First-principles data

compound  space group  system  method  surface energy γ [J/m^2]
C₂F₆ (hexafluoroethane)  C2/m  (001) surface plane  r²SCAN+rVV10  0.1
Cu₂MgSiSeS₃  Pmn2₁  (010) surface plane  r2SCAN meta-GGA  0.3